r2SCAN meta-GGA gives rhombohedral Ba₂CaBiO₆ [R3̄, #148] a density of states at the Fermi energy of 0.60 per eV per atom. r²SCAN+rVV10 gives monoclinic Sr₆IrZn [C2/m, #12] a Bader volume averaged over Sr sites of 37.0 Å3, a Bader volume averaged over Ir sites of 65.3 Å3 and a Bader volume averaged over Zn sites of 65.3 Å3. r2SCAN meta-GGA predicts that orthorhombic TaCuSi [Pnma, #62] has a N_5d(E_F) of Ta in states/(eV·Ta atom) of 0.19, a N_3d(E_F) of Cu in states/(eV·Cu atom) of 0.029 and a N_3p(E_F) of Si in states/(eV·Si atom) of 0.036. r2SCAN meta-GGA gives orthorhombic HoAu [Cmcm, #63] a spectral width of the indefinite-permittivity range of 0.00 eV and an average interband ε₂ between 800 and 2500 nm of 43. r²SCAN+U+rVV10 predicts that tetragonal Rb₃Cu₂Br₂Cl₅ [I4/mmm, #139] has a theoretical energy band gap of 0.0 eV. HSE06 hybrid DFT predicts that trigonal Ce₂NpO₆ [P3̄m1, #164] has a theoretical energy band gap of 2.0 eV. r2SCAN meta-GGA gives Sc6SnSe5 [C2/m] an unscreened free-electron (Drude) plasma energy of 4.05 eV, a smallest eigenvalue of the unscreened plasma frequency tensor of 3.91 eV, a lowest plasmon energy of 17.73 eV, an absorptance averaged over the solar spectrum in the opaque limit of 52 %, a visible transmittance T_vis at a film thickness of 10 nm of 41 % and a spectral width of the indefinite-permittivity range of 0.00 eV. r2SCAN meta-GGA predicts that hexagonal Hf₄SnC₂Sb [P6̄m2, #187] has a shortest Hf–C bond length of 2.29 Å, a shortest Hf–Sb bond length of 2.98 Å and a shortest Hf–Sn bond length of 3.06 Å. r²SCAN+rVV10 gives monoclinic KSmSiSe₄ [P2₁, #4] (remark: 4f levels left out) a hull distance of 0.0 meV atom⁻¹ and a volumetric mass density of 4.54 g cm⁻³. r²SCAN shifted to the HSE06 gap predicts that Np2N2Se [P-3m1] has a long-wavelength index of refraction of 3.27, an optical dielectric constant of 10.7, a 589 nm refractive index of 4.90, a Δn (long-wavelength limit) of 0.321, a birefringence value (Δn) at λ = 589 nm of 1.893 and a threshold energy for direct absorption of 1 per micrometer of 1.98 eV. r2SCAN meta-GGA gives Ca2TiPt4Si3 [P-4m2] a CIELAB lightness of 74, a CIELAB a* of 0.00, a b* value of 1 and a CIELAB chroma C* of 1. r2SCAN meta-GGA predicts that La2Pd2GeSb [P-6m2] has an interband part of Im ε(ω) at a photon energy of 3 eV of 9.9 and an interband part of Im ε(ω) at a photon energy of 5 eV of 7.4. r²SCAN+rVV10 gives tetragonal Cs₂Cu₂TiSe₄ [P4₂/mcm, #132] an electron density-of-states effective mass of 0.97 mₑ, an effective conduction band density of states (300 K) of 2.4e+19 per cm³, an energy separation between the two lowest conduction bands of 0.00 eV, a hole effective mass m_p* of 1.5 mₑ, a valence-band density-of-states effective mass of 1.9 mₑ and an effective density of states in the valence band at 300 K of 6.8e+19 per cm³. r²SCAN+rVV10 predicts that cubic GaV₄Te₈ [F4̄3m, #216] has a ΔH_f of -0.5 eV/atom. r²SCAN+rVV10 predicts that triclinic CrB₆H₁₆ [P1̄, #2] has an elastic constant C45 of -0.7 GPa, an elastic constant C46 of 1.1 GPa and an elastic constant C56 of -2.2 GPa. r2SCAN meta-GGA gives the 119Sn Mössbauer spectrum of SrPd5Sn2 [Immm] a δ(Sn) relative to CaSnO₃ or SnO₂ of 1.79 mm/s, a Sn quadrupole splitting of -1.10 mm/s, a Sn-site V_zz of 12.8 ×10²¹ V/m² and an asymmetry parameter of the electric field gradient at Sn of 0.44. r2SCAN meta-GGA gives orthorhombic Na₃WO₄F [Pnma, #62] an occupation n_5d per W atom of 3.2, a W 5d-band center vs. VBM (occupied states) of -3.04 eV, an occupation n_2p per O atom of 4.9, an O 2p-band center vs. VBM (occupied states) of -1.47 eV, an occupation n_2p per F atom of 5.8 and a F 2p-band center vs. VBM (occupied states) of -0.88 eV. r2SCAN meta-GGA predicts that orthorhombic Na₂LiGaAs₂ [Cmce, #64] has a hole effective mass along the c axis of 0.42 mₑ, an a-axis hole mass m_h,a of 0.44 mₑ and an effective mass of holes in the b direction of 2.3 mₑ. r2SCAN meta-GGA gives tetragonal BaAg₆Sn₂ [P4/mmm, #123] a wavelength of the reflectance dip of 710 nm and a reflectance at the dip of 54 %. r2SCAN meta-GGA predicts that tetragonal NiZnGa₄ [I4/mcm, #140] has an interband part of Im ε(ω) at a photon energy of 0.5 eV of 106, an interband part of Im ε(ω) at a photon energy of 0.75 eV of 73, an interband part of Im ε(ω) at a photon energy of 1 eV of 44, an interband part of Im ε(ω) at a photon energy of 1.25 eV of 33, an interband part of Im ε(ω) at a photon energy of 1.5 eV of 32 and an interband part of Im ε(ω) at a photon energy of 2 eV of 32. r²SCAN+rVV10 predicts that monoclinic Hg₂OsCl₈ [C2/m, #12] has a conduction-band effective mass of 47.00 mₑ. r2SCAN meta-GGA predicts that tetragonal ScHf₂Pd₂ [P4/mbm, #127] has a plasma energy of 2.81 eV, a √⟨v_F²⟩ of 2.67 ×10⁵ m/s, a bulk resistivity × electron mean free path of 17.5 ×10⁻¹⁶ Ω m², a plasma frequency along the direction where it is lowest of 2.46 eV, a maximum Drude plasma frequency of 2.97 eV and a ρ × λ (best axis) of 15.8 ×10⁻¹⁶ Ω m². r2SCAN meta-GGA predicts that NiAuZn6 [P4/mmm] has a theoretical energy band gap of 0.0 eV. r²SCAN+rVV10 predicts that triclinic C₁₁H₉NO₂Se [P1̄, #2] has an occupation n_2p per C atom of 2.9, a C 2p-band center vs. VBM (occupied states) of -4.19 eV, an occupation n_1s per H atom of 0.7, a H 1s-band center vs. VBM (occupied states) of -5.25 eV, an occupation n_2p per O atom of 4.8 and an O 2p-band center vs. VBM (occupied states) of -1.87 eV.